Calculated properties

Au2Zn3 (P-3m1) | DFT-PBEsol | density of states within about 0.2 eV of the Fermi energy: 0.305 states/eV per atom
ordered Cd0.5Zn0.5S (Pmn21) | hybrid DFT (HSE06) | computed energy band gap: 2.5 eV
MgPb4S5 (Immm) | PET-MAD-S 1.6 (machine-learned potential) | incompressibility: 57 GPa
NbMoCN (R3m), at 2.5 GPa | PET-OMAD-S (machine-learned potential) (remark: without LO-TO splitting) | highest Γ-point phonon frequency: 703 cm^-1
TiWCAs (P-6m2) | PET-OMat-S (machine-learned potential) | stiffness matrix element C44: 140.4 GPa | ν (Hill average): 0.271 | polycrystalline longitudinal elastic wave velocity vl: 5.917 km s⁻¹ | aggregate shear-wave velocity VS: 3.318 km s⁻¹ | θD^el: 463.6 K
ordered CaAg4Zn0.5Hg0.5 (P-6m2), on the lattice of Sr2Ag8ZnHg | DFT (r2SCAN) | density of states within about 0.4 eV of the Fermi energy: 0.358 states/eV per atom
Ag2ScGaSSe3 (P1) | SG4 | hole conductivity effective mass (directional harmonic mean): 0.857 m0 | modulus of rigidity (Hill average): 10.43 GPa | polycrystalline Young's modulus (Hill): 28.48 GPa | max. Γ phonon freq. (computed cell): 354.6 cm^-1 | ΔE_mix vs. C2 Ag2Ga2SSe3 and C2 Ag2Sc2SSe3: 7.389 meV atom⁻¹ | ν (Hill average): 0.365
Na3LiCl2I2 (C2) | DFT-PBEsol | electron band mass: 0.39 m0
ScRhPtAu (Pmmm) | HISS | incompressibility: 191 GPa
CaPbN2 (I-42d) | DFT (r2SCAN) | hole conductivity effective mass (directional harmonic mean): 1.149 m0
RuPdP (F-43m) | DFT-PBEsol (remark: without LO-TO splitting) | highest Γ-point phonon frequency: 332 cm^-1
Mg3Cu6Al2Ga (C2/m) | DFT (r2SCAN) | V/N: 14 A^3/atom